crystal & space group & case & theory & remark & isotropic ⁶⁹Ga hyperfine coupling a [MHz] & axial ⁶⁹Ga hyperfine coupling b (A∥ = a + 2b) [MHz] \\
\hline
wurtzite GaN & P63mc & Mn on Ga's site next to interstitial F, charge -1, spin 2, about Cs symmetry, nucleus: Ga with 4 N at 1.89 to 1.96 Å, 3.22 Å from the atom with the most spin, mean of 2 alike & r2SCAN on HSE06 geometries & the isotropic part lacks core polarization; in a test radical the isotropic part was over 25% off the all-electron value & 11.1 & 0.68 \\
monoclinic Ga2O3 & - & bismuth atom occupying a gallium lattice site, charge +1, spin 1/2, on the Ga site with 6 O at a mean 2.00 Å, about Cs symmetry, nucleus: Ga with 4 O at 1.81 to 1.85 Å, 3.44 Å from the atom with the most spin, mean of 2 alike & hybrid DFT (HSE06) & the isotropic part lacks core polarization & 13.8 & 2.02 \\
zinc blende GaAs & - & platinum interstitial defect, charge +1, spin 1/2, about C1 symmetry, nucleus: Ga with 4 As at 2.41 to 2.75 Å and 1 Pt at 2.49 Å, 2.75 Å from the atom with the most spin & hybrid DFT (HSE06) & the isotropic part lacks core polarization & -30.9 & -3.74 \\